{"compound": "NaBiTe2", "space_group": "I4_1/amd, no. 141", "method": "r2SCAN meta-GGA", "mean atomic volume [A^3/atom]": 32}
{"compound": "TiS2", "system": "sheet, on the lattice of SnS2", "method": "DFT (PBEsol)", "remark": "doubtful", "wavenumber of the lowest-lying optical phonon at the Brillouin zone centre (negative if imaginary) [cm⁻¹]": -54.77}
{"compound": "beta-quartz SiO2", "method": "DFT (PBEsol)", "electron effective mass m* [m_0]": 0.52, "observed": "SiO2 (amorphous): electron mass 0.5 m_e (film, tunnelling effective mass, thermally grown thin oxide, Fowler-Nordheim tunnelling)"}
{"compound": "RuNiCuAl", "space_group": "P4mm", "system": "-2% uniaxial strain along [001]", "method": "DFT (PBEsol)", "mean atomic volume [A^3/atom]": 12}